Calculated properties

We ran r2SCAN on r2SCAN+rVV10 geometries on an O atom (in OH; bonded to H, and to C of the surface; donating an H bond to O) of reacted O3 (split into CH3O (with CH3 from the slab, with no bond to the surface) and O2 (on C and Si)) on amorphous SiO2 with a surface Si-CH3 density of 4.1 nm⁻² (0.69 nm⁻² coverage) (remark: one small patch, and a learned potential made the glass; other products may be lower) and found that its Bader atomic charge q(O) in the electronic ground state is -1.21 e, its final-state partial charge on O from Bader analysis, including the charge of the core hole is -0.75 e and its ΔN_Bader of the adsorbate (core-hole state minus ground state, overestimates charge transfer) is 0.21.

When an O atom (bonded to C and Hf, and to Hf of the surface) of intact adsorbed Hf(MeCp)2Me(OMe) on hydroxylated monoclinic HfO2(-111), with 2.3 terminal OH and 2.3 bridging OH per nm² (coverage 0.76 per nm²) is calculated with r2SCAN on r2SCAN+rVV10 geometries, the Bader atomic charge q(O) in the electronic ground state is -1.23 e, the final-state partial charge on O from Bader analysis, including the charge of the core hole is -0.74 e and the ΔN_Bader of the adsorbate (core-hole state minus ground state, overestimates charge transfer) is 0.18.